Calculated properties

ordered Cu<sub>3</sub>Sn<sub>0.5</sub>Ge<sub>0.5</sub> (P4/mmm) by GGA-PBEsol => bulk modulus K 138 GPa
Fe3PtPd2Ni2 (Amm2), +0.5% biaxial strain in the (010) plane by GGA-PBEsol => average DOS within approximately ±0.2 eV of the Fermi level 0.825 states/eV per atom, spin polarisation of the electronic states near the Fermi level -61.85 %, highest spin magnetic moment among all atomic sites 2.983 μB
AuIn3Sb2Te2 (P-4m2) by GGA-PBEsol => mean atomic volume 33.7 Å³/atom
L12 Fe<sub>3</sub>Ga (Pm-3m), uniaxially strained by -0.75% along [111] by r²SCAN+rVV10 => magnetization M 1.80 μ_B/atom